DFT (LDA) gives In2Al3P4Sb (space group R3m) an electron effective mass of 0.12 electron masses.